DFT results

Bi2Al4O9 in Pbam by MS0 (remark: doubtful: it includes the strain energy of another functional's geometry) -> formation energy -2.6 eV per atom
SrTa₄O₁₁ in P6₃22 by r2SCAN+rVV10 -> formation energy -3.3 eV per atom
Zr2Ag3 in I4/mmm by HSE (remark: doubtful: it includes the strain energy of another functional's geometry) -> formation energy -0.1 eV per atom
Rb2AgBr3Cl in Amm2 by BEEF-vdW -> formation energy -1.4 eV per atom
TaNbIn in I4mm by HSE (remark: doubtful: it includes the strain energy of another functional's geometry) -> formation energy 0.0 eV per atom
RuRhAl2 in Fm-3m by HSE (remark: doubtful: it includes the strain energy of another functional's geometry) -> formation energy -1.2 eV per atom
ScMo₂Al₂In₂ in Imm2 by rVV10 (remark: doubtful: it includes the strain energy of another functional's geometry) -> formation energy 0.0 eV per atom
BaPbVO4 in Cmcm by r2SCAN+rVV10 (remark: doubtful: it includes the strain energy of another functional's geometry) -> formation energy -2.4 eV per atom
Zr₃VS₈ in R-3m by LDA (remark: doubtful: it includes the strain energy of another functional's geometry) -> formation energy -1.5 eV per atom
ScTi₂Ru₃ in P4/mmm by GGA-PBEsol -> formation energy -0.7 eV per atom
Al3InAsSb3 in Cm by OFR2 -> formation energy -0.3 eV per atom
SrPtZn in Pnma by GGA-PBEsol -> formation energy -0.7 eV per atom
Na₃Ba₂SrAsSb₂ in Amm2 by GGA-PBEsol -> formation energy -0.9 eV per atom
Al₂AsBi in I-42d by r²SCAN -> formation energy -0.3 eV per atom
Fr₂PtH₂ in I4/mmm by r2SCAN+SOC (remark: doubtful: it includes the strain energy of another functional's geometry) -> formation energy -0.3 eV per atom
Li₃Ag₂Cu in Amm2 by LDA (remark: doubtful: it includes the strain energy of another functional's geometry) -> formation energy -0.1 eV per atom
La₂AsTe in Pmmn by LDA+SOC (remark: doubtful: it includes the strain energy of another functional's geometry) -> formation energy -1.6 eV per atom
CsZnAgS₂ in Cmme by MACE-MPA-0+D3(BJ) (machine-learned potential) -> formation energy -0.8 eV per atom
CoPdZn2 in P4/mmm by PET-OMat-S (machine-learned potential) -> formation energy -0.3 eV per atom
InSbGeTe₄ in R3m, 2D form, number of layers: 1 by rev-vdW-DF2 -> formation energy -0.1 eV per atom
ZrNbMn2 in Fm-3m by SevenNet-l3i5 (machine-learned potential) -> formation energy -0.1 eV per atom
Hf₂NbTe₆ in C2/m by HSE06+D3(BJ) -> formation energy -0.8 eV per atom
ZrPdIn₂ in Cmcm by GGA-PBEsol -> formation energy -0.4 eV per atom
LuGaO3 in R-3c by GGA-PBEsol -> formation energy -2.7 eV per atom
ordered CaMg₀.₂₅Zn₀.₇₅ in I4/mmm by MS-B86bl (remark: doubtful: it includes the strain energy of another functional's geometry) -> formation energy -0.1 eV per atom
Cs₂SrZn₂Se₄ in C2/m by GGA-PBEsol -> formation energy -1.2 eV per atom
Sr₂O₅I in C2 by MS0 (remark: doubtful: it includes the strain energy of another functional's geometry) -> formation energy -1.9 eV per atom
copper germanide (Cu₃Ge) in Pm-3m by r²SCAN -> formation energy 0.0 eV per atom
ordered Ba₀.₅Sr₀.₅AgAs₀.₅Sb₀.₅ in Imm2 by optB88-vdW (remark: doubtful: it includes the strain energy of another functional's geometry) -> formation energy -0.9 eV per atom
Ca₅LaN₄ in C2/m by PET-OMat-S (machine-learned potential) -> formation energy -0.9 eV per atom
ordered HfS₀.₅Se₁.₅ in P2₁/m by rVV10 -> formation energy -1.4 eV per atom
Zn3Cd3Sn5GeAs12 in P1 by GGA-PBEsol -> formation energy -0.1 eV per atom